Task: estimate the LAK on r2SCAN geometries result for an O atom (bonded to 1 Ga and 2 Zn; 2.98 Å from the defect) at an O vacancy holding one H (charge -1; as H on metal; the missing O was bonded to 2 Ga and 1 Zn; nearest metals Ga at 1.7 Å, Ga at 1.8 Å, Zn at 3.1 Å, Zn at 3.3 Å and In at 3.4 Å) in low-density amorphous InGaZnO4 (5.24 g/cm³) (remark: such values missed their lab check; a learned potential made the glass; metals trap two of the electrons, and in HSE06 such forms are almost never as stable as charge +1).
Answer: quadrupole coupling C_Q of ¹⁷O 4.34 MHz